Simulation summary

r2SCAN+U run on SrZnV(PO4)2 (P-1) finished: shear modulus G = 45 GPa, Young's modulus E = 115 GPa
DFT (r2SCAN) run on β-Ca2SiO4 (P21/c) finished: shear modulus G = 56 GPa, Young's modulus E = 145 GPa; vs observed: Ca2SiO4 (phase not stated): Young's modulus 140 GPa
DFT (r2SCAN) run on NdTiGe (P4/nmm) finished: shear modulus G = 49 GPa, Young's modulus E = 122 GPa
r2SCAN+rVV10 run on magnesium zinc oxide (Mg2ZnO3) (Immm) finished: shear modulus G = 113 GPa, Young's modulus E = 281 GPa
DFT (r2SCAN) run on calcium bismuth oxide (CaBi3O6) (R-3) finished: shear modulus G = 35 GPa, Young's modulus E = 91 GPa
DFT-PBEsol run on YHf3N4 (R-3m) finished: shear modulus G = 163 GPa, Young's modulus E = 402 GPa
DFT (r2SCAN) run on PdAu2Ga3 (Pmc21) finished: shear modulus G = 38 GPa, Young's modulus E = 103 GPa
r2SCAN+rVV10 run on ordered Cd0.25Zn0.75Se (P-43m) finished: shear modulus G = 24 GPa, Young's modulus E = 65 GPa
DFT (r2SCAN) run on Sr3Pd3In (Cmcm) finished: shear modulus G = 20 GPa, Young's modulus E = 52 GPa
DFT (r2SCAN) run on Mn-Pd-Au compound MnPd15Au4 (P4/mmm) finished: shear modulus G = 51 GPa, Young's modulus E = 139 GPa
DFT (r2SCAN) run on yttrium zirconium nitride (Y3ZrN4) (R-3m) finished: shear modulus G = 141 GPa, Young's modulus E = 340 GPa
DFT (r2SCAN) run on bismuth manganese oxide (BiMn2O6) (P-31m) finished: shear modulus G = 88 GPa, Young's modulus E = 224 GPa
r2SCAN+rVV10 run on ordered Mg0.75Hg0.25S (P-43m) finished: shear modulus G = 19 GPa, Young's modulus E = 50 GPa
DFT (r2SCAN) run on Ag2CdSiSe3S (Cm) finished: shear modulus G = 15 GPa, Young's modulus E = 42 GPa
r2SCAN+D4 run on laitakarite (Bi4Se2S) finished: shear modulus G = 18 GPa, Young's modulus E = 45 GPa
DFT (r2SCAN) run on tantalum nitride (Ta5N6) (P63/mcm) finished: shear modulus G = 178.6 GPa, Young's modulus E = 449 GPa
DFT (r2SCAN) run on Tm3Cu4Si4 (Immm) finished: shear modulus G = 88 GPa, Young's modulus E = 213 GPa
r2SCAN+rVV10 run on cadmium indium sulfide (Cd3In2S6) (Cm) finished: shear modulus G = 14 GPa, Young's modulus E = 38 GPa
DFT (r2SCAN) run on copper zinc aluminum sulfide (CuZn2AlS4) (I-4) finished: shear modulus G = 37 GPa, Young's modulus E = 96 GPa
r2SCAN+U run on TaV2O6 (P1) finished: shear modulus G = 76 GPa, Young's modulus E = 195 GPa
DFT (r2SCAN) run on magnesium manganese fluoride (Mg2MnF6) (P-31m) finished: shear modulus G = 43 GPa, Young's modulus E = 113 GPa
r2SCAN+rVV10 run on δ-TaN (Fm-3m) finished: shear modulus G = 120 GPa, Young's modulus E = 325 GPa; vs observed: TaN (ε, P-62m): Young's modulus 575.65 GPa (293 K)
DFT (r2SCAN) run on hafnium tantalum nitride (HfTaN) (P4/nmm) finished: shear modulus G = 124 GPa, Young's modulus E = 317 GPa
DFT (r2SCAN) run on Bi6SeO12 (R-3) finished: shear modulus G = 18 GPa, Young's modulus E = 49 GPa
r2SCAN+D4 run on platinum selenide (Pt3Se4) (R-3m) finished: shear modulus G = 34 GPa, Young's modulus E = 87 GPa
DFT-PBEsol run on tantalum nitride (Ta4N5) (I4/m) finished: shear modulus G = 186 GPa, Young's modulus E = 466 GPa
r2SCAN+U run on lithium iron oxide (Li6Fe2O7) (P-1) finished: shear modulus G = 63 GPa, Young's modulus E = 153 GPa
DFT (r2SCAN) run on uranium zirconium carbide (UZr5C6) (C2/m) finished: shear modulus G = 155 GPa, Young's modulus E = 379 GPa
r2SCAN+rVV10 run on ordered Cd0.2Zn0.8Te (P3m1) finished: shear modulus G = 21 GPa, Young's modulus E = 56 GPa
r2SCAN+rVV10 run on BaIBr (Pnma) finished: shear modulus G = 14 GPa, Young's modulus E = 37 GPa
DFT (r2SCAN) run on strontium titanium oxide (SrTi2O5) (C2) finished: shear modulus G = 65 GPa, Young's modulus E = 169 GPa
DFT (r2SCAN) run on titanium vanadium oxide (Ti2V2O7) (P-1) finished: shear modulus G = 88 GPa, Young's modulus E = 229 GPa